| Compound | Space group | Theory | Result |
|---|---|---|---|
| ReWB | Fmmm, orthorhombic | r2SCAN meta-GGA | net spin moment 0.0 μB per atom |
| CoLuSi | Pnma, orthorhombic | r2SCAN meta-GGA | highest magnetic moment on any atom 0.84 μ_B; saturation magnetization 0.00 T; Fermi-level spin polarization magnitude 0.0 %; E(lowest non-FM order) − E(FM) -19 meV per magnetic atom |